| compound | case | functional | remark | result |
|---|---|---|---|---|
| breaking of the silicon-silicon bond in Si(OH)<sub>3</sub>-SiH<sub>3</sub> (a molecular model of silicon) by the HF<sub>2</sub>⁻ ion in water | 4 additional explicit H₂O, etchant at 1 mol L⁻¹, associative reaction path | ωB97M-V/SMD//B3LYP-D4 | this method missed its lab check; the change with temperature is unreliable | Gibbs energy barrier at 80 °C (largest rise from the reactants or any minimum reached first) 59.7 kJ/mol; log10 of the Eyring rate per bond in s⁻¹ (80 °C, 1 mol/L of etchant) 4.0 |
| Si-O bond breaking by HF<sub>2</sub>⁻(aq) in SiO<sub>2</sub> modeled as a Si(OH)F<sub>2</sub>-OSi(OH)<sub>3</sub> cluster | 3 additional explicit H₂O, etchant at 1 mol L⁻¹, associative reaction path | ωB97M-V/SMD//B3LYP-D4 | this method missed its lab check; the change with temperature is unreliable | Gibbs energy barrier at 80 °C (largest rise from the reactants or any minimum reached first) 46.0 kJ/mol; log10 of the Eyring rate per bond in s⁻¹ (80 °C, 1 mol/L of etchant) 6.1 |
| Zr-N scission by HF<sub>2</sub>⁻ at an oxidized Zr nitride surface (aqueous, cluster model Zr(OH)<sub>3</sub>-NHZr(OH)<sub>3</sub>) | microsolvated by 3 extra waters, 1 mol/L etchant, metal binds the entering ligand first | ωB97M-V/SMD//B3LYP-D4 | this method missed its lab check; the change with temperature is unreliable; rough, as its top isn't a saddle; the metal has fewer neighbors than in many solids, so may react far more easily than its film; the metal may hold too few waters; ωB97M-V's barriers on metals are below measured ones; forms with a further bridge, which can be much lower, were left out | Gibbs energy barrier at 80 °C (largest rise from the reactants or any minimum reached first) 64.8 kJ/mol; log10 of the Eyring rate per bond in s⁻¹ (80 °C, 1 mol/L of etchant) 3.3 |
| the aqueous cleavage of the In-O bond of In(OH)2(H2O)-OIn(OH)2(H2O) (a cluster model of In2O3) by HF with H3O⁺ | 3 further explicit waters, etchant at 1 mol/L, its parts already together, a path on which the metal first binds the new group | ωB97M-V/SMD//B3LYP-D4 | this method missed its lab check; the change with temperature is unreliable; the metal has fewer neighbors than in many solids, so may react far more easily than its film; the metal may hold too few waters; ωB97M-V's barriers on metals are below measured ones; forms with a further bridge, which can be much lower, were left out | Gibbs energy barrier at 80 °C (largest rise from the reactants or any minimum reached first) 66.2 kJ/mol; log10 of the Eyring rate per bond in s⁻¹ (80 °C, 1 mol/L of preassociated etchant) 3.1 |
| the aqueous cleavage of the Si-H bond of Si(SiH3)3-H (a cluster model of silicon) by H2F3⁻ | 3 further explicit waters, etchant at 1 mol/L, associative path | ωB97M-V/SMD//B3LYP-D4 | this method missed its lab check; the change with temperature is unreliable | Gibbs energy barrier at 80 °C (largest rise from the reactants or any minimum reached first) 97.6 kJ/mol; log10 of the Eyring rate per bond in s⁻¹ (80 °C, 1 mol/L of etchant) -1.6 |
| Nb-O bond breaking by OH⁻(aq) in Nb₂O₅ modeled as a NbO(OH)₂-ONbO(OH)₂ cluster | 1 M etchant, +3 explicit H2O, hydrolytic cleavage | ωB97M-V/SMD//B3LYP-D4 | this method missed its lab check; the change with temperature is unreliable; the metal has fewer neighbors than in many solids, so may react far more easily than its film; the metal may hold too few waters; ωB97M-V's barriers on metals are below measured ones; forms with a further bridge, which can be much lower, were left out | Gibbs energy barrier at 80 °C (largest rise from the reactants or any minimum reached first) 63.1 kJ/mol; log10 of the Eyring rate per bond in s⁻¹ (80 °C, 1 mol/L of etchant) 3.5 |
| F⁻-induced Si–Si bond breaking in water at a SiF<sub>2</sub>-Si edge position of the H-passivated Si10 cage mimicking Si(100) | 3 additional explicit H₂O, etchant at 1 mol L⁻¹, associative reaction path | ωB97M-V/SMD//B3LYP-D4 | this method missed its lab check; the change with temperature is unreliable | Gibbs energy barrier at 80 °C (largest rise from the reactants or any minimum reached first) 43.2 kJ/mol; log10 of the Eyring rate per bond in s⁻¹ (80 °C, 1 mol/L of etchant) 6.5 |
| splitting of the Ge-Ge bond by HCl under aqueous conditions in the GeH<sub>2</sub>(GeH<sub>3</sub>)-GeH<sub>3</sub> cluster representing germanium | 3 additional explicit water molecules, 1 M preassociated etchant, direct pathway without adduct formation | ωB97M-V/SMD//B3LYP-D4 | this method missed its lab check; the change with temperature is unreliable; ωB97M-V's barriers for Ge and SiGe are far above those from measured etch rates | Gibbs energy barrier at 80 °C (largest rise from the reactants or any minimum reached first) 149.8 kJ/mol; log10 of the Eyring rate per bond in s⁻¹ (80 °C, 1 mol/L of preassociated etchant) -9.3 |
| aqueous cleavage of the Zn-O bond of Zn(OH)(H2O)2-OIn(OH)2(H2O) (a cluster model of an oxide of In, Ga, Zn or Sn, such as IGZO or ITO) by acid hydrolysis with H3O⁺ | 3 additional explicit water molecules, 1 M etchant, hydrolysis | ωB97M-V/SMD//B3LYP-D4 | this method missed its lab check; the change with temperature is unreliable; the metal has fewer neighbors than in many solids, so may react far more easily than its film; the metal may hold too few waters; ωB97M-V's barriers on metals are below measured ones; forms with a further bridge, which can be much lower, were left out | Gibbs energy barrier at 80 °C (largest rise from the reactants or any minimum reached first) 33.3 kJ/mol; log10 of the Eyring rate per bond in s⁻¹ (80 °C, 1 mol/L of etchant) 7.9; Gibbs energy barrier at 160 °C (largest rise from the reactants or any minimum reached first) 35.4 kJ/mol; log10 of the Eyring rate per bond in s⁻¹ (160 °C, 1 mol/L of etchant) 8.7 |
| aqueous-phase reaction of NH<sub>3</sub> with Si(SiH<sub>3</sub>)<sub>2</sub>(OH)-SiH<sub>3</sub> (Si cluster model) that breaks the Si-Si bond | 3 additional explicit water molecules, 1 M etchant, direct pathway without adduct formation | ωB97M-V/SMD//B3LYP-D4 | this method missed its lab check; the change with temperature is unreliable | Gibbs energy barrier at 80 °C (largest rise from the reactants or any minimum reached first) 129.2 kJ/mol; log10 of the Eyring rate per bond in s⁻¹ (80 °C, 1 mol/L of etchant) -6.2 |
| NH<sub>3</sub>-promoted aqueous-phase hydrolysis of the Ga-P linkage in the Ga(OH)<sub>2</sub>(H<sub>2</sub>O)-PH<sub>2</sub> cluster representing GaP | 3 additional explicit water molecules, 1 M etchant, hydrolysis | ωB97M-V/SMD//B3LYP-D4 | this method missed its lab check; the change with temperature is unreliable; the metal has fewer neighbors than in many solids, so may react far more easily than its film; the metal may hold too few waters; ωB97M-V's barriers on metals are below measured ones | Gibbs energy barrier at 80 °C (largest rise from the reactants or any minimum reached first) 79.1 kJ/mol; log10 of the Eyring rate per bond in s⁻¹ (80 °C, 1 mol/L of etchant) 1.2 |
| aqueous cleavage of the Si-O bond of Si(OH)F2-OSiH3 (a cluster model of SiO2) by water (helped by acetic acid) | 3 additional explicit H₂O, etchant at 1 mol L⁻¹, associative reaction path | ωB97M-V/SMD//B3LYP-D4 | this method missed its lab check; the change with temperature is unreliable | Gibbs energy barrier at 80 °C (largest rise from the reactants or any minimum reached first) 50.8 kJ/mol; log10 of the Eyring rate per bond in s⁻¹ (80 °C, 1 mol/L of etchant) 5.4 |